We ran r2SCAN-D4//ωB97X-D3(BJ) on the product complex of the gas-phase protolysis Ir(CH2CHCH2)(CO)3 + HCOOH → Ir(HCOO)(CO)3 + CH3CHCH2 (singlet) (remark: not checked against measurements) and found that its enthalpy at 298 K with respect to the infinitely separated reactants is -71.1 kJ/mol.
When HCN adsorbed on HfN(100) exposing both Hf and N atoms is calculated with optB88-vdW//rev-vdW-DF2 (remark: the same calculation in rev-vdW-DF2 missed its lab check on binding energies; the program warned about an electronic state), the harmonic Gibbs free energy of adsorption at 10 Pa and 200 °C is -0.72 eV, the harmonic Gibbs free energy of adsorption at 10 Pa and 300 °C is -0.47 eV and the harmonic Gibbs free energy of adsorption at 10 Pa and 400 °C is -0.22 eV.